DFT results

* hexagonal Ta2Co3Sn(10-10) surface (No. 194), film thickness 4.3 Å: HSE DOS within ~0.2 eV of E_F 0.584 states/eV per atom
* YTi6Sn4 (R-3m), (10-11) surface, 9.6 Å film: HSE DOS within ~0.2 eV of E_F 0.643 states/eV per atom
* Fe3Al, (10-10) thin film, t_film ≈ 9 Å, surface ∥ parent {10-10}_hex, Ru replacing the outermost Fe: GGA-PBEsol DOS within ~0.2 eV of E_F 0.904 states/eV per atom, spin polarization near the Fermi level 6.19 %, largest local magnetic moment (spin contribution) 2.037 Bohr magnetons
* Y2Pd6Sb3 (P-62m), (10-10) surface, 6.6 Å film: TM DOS within ~0.2 eV of E_F 0.763 states/eV per atom
* hexagonal Y2MnGa3(10-10) surface (No. 194), film thickness 4.8 Å: HSE (remark: doubtful) DOS within ~0.2 eV of E_F 0.350 states/eV per atom
* tetragonal LaRu2Si2N(100) surface (No. 139), film thickness 10.2 Å: SCAN+rVV10 DOS within ~0.2 eV of E_F 0.376 states/eV per atom
* tetragonal LaSnSe (No. 139): GGA-PBEsol DOS within ~0.2 eV of E_F 0.501 states/eV per atom, Voigt–Reuss–Hill shear modulus 36.55 GPa, modulus of elasticity (Hill average) 91.75 GPa, second-order elastic constant C11 121.3 GPa, second-order elastic constant C12 64.29 GPa, second-order elastic constant C13 30.43 GPa
* rhombohedral Ag3Cu2Al2(11-20) surface (No. 160), film thickness 4.2 Å: DFT-LDA DOS within ~0.2 eV of E_F 0.473 states/eV per atom
* tetragonal Pu2Pd2In(100) surface (No. 127), film thickness 11.1 Å: GGA-PBEsol (remark: not the ground state) DOS within ~0.2 eV of E_F 3.587 states/eV per atom, spin polarization near the Fermi level 82.64 %, largest local magnetic moment (spin contribution) 5.134 Bohr magnetons
* orthorhombic VMo2(010) surface (No. 63), film thickness 13.0 Å: vdW-DF2 (remark: doubtful: the k-mesh, or the interpolation on it, may be too coarse) DOS within ~0.2 eV of E_F 0.838 states/eV per atom
* BaRh2Sn (P63/mmc): HISS DOS within ~0.2 eV of E_F 0.400 states/eV per atom
* tetragonal ordered Sr0.5Ca1.5Zn(110) surface (No. 99), film thickness 7.9 Å: BLYP (remark: doubtful) DOS within ~0.2 eV of E_F 0.878 states/eV per atom
* orthorhombic Hf2IrPd(001) surface (No. 63), film thickness 8.6 Å: r²SCAN DOS within ~0.2 eV of E_F 0.642 states/eV per atom
* monoclinic PdAuBi4(010) surface (No. 14), film thickness 3.4 Å: r2SCAN+SOC DOS within ~0.2 eV of E_F 0.594 states/eV per atom
* tetragonal CaSc4Pd5 (No. 123): vdW-DF3-opt2 DOS within ~0.2 eV of E_F 0.585 states/eV per atom
* tetragonal Au2Sn(101) surface (No. 139), film thickness 6.8 Å: HSE DOS within ~0.2 eV of E_F 0.296 states/eV per atom
* Pt3Pd (P63/mmc), (0001) surface, 9.3 Å film: GGA-PBEsol (remark: doubtful) DOS within ~0.2 eV of E_F 1.841 states/eV per atom
* hexagonal Y2Pt3Cu(10-10) surface (No. 194), film thickness 14.1 Å: HSE DOS within ~0.2 eV of E_F 0.411 states/eV per atom
* hexagonal Mn3N(11-20) surface (No. 187), film thickness 5.1 Å: GGA-PBEsol (remark: doubtful) DOS within ~0.2 eV of E_F 1.053 states/eV per atom, spin polarization near the Fermi level 0.06 %, largest local magnetic moment (spin contribution) 2.960 Bohr magnetons
* tetragonal BaSr3Pd(100) surface (No. 107), film thickness 12.1 Å: r²SCAN DOS within ~0.2 eV of E_F 0.671 states/eV per atom
* orthorhombic VPtB (No. 63): GGA-PBEsol DOS within ~0.2 eV of E_F 0.573 states/eV per atom, Voigt–Reuss–Hill shear modulus 101.2 GPa, modulus of elasticity (Hill average) 269.6 GPa, ν_H 0.333, speed of sound (longitudinal, polycrystalline) 5.593 km s⁻¹, transverse elastic wave velocity in the polycrystal 2.801 km s⁻¹
* monoclinic RhCo4Pt3(010) surface (No. 12), film thickness 6.6 Å: r²SCAN DOS within ~0.2 eV of E_F 0.835 states/eV per atom, spin polarization near the Fermi level -49.04 %, largest local magnetic moment (spin contribution) 2.264 Bohr magnetons
* orthorhombic TiWB2(010) surface (No. 26), film thickness 13.4 Å: r2SCAN+SOC DOS within ~0.2 eV of E_F 0.355 states/eV per atom
* hexagonal Ti3Nb3GeSi2 (No. 189): HSE DOS within ~0.2 eV of E_F 0.449 states/eV per atom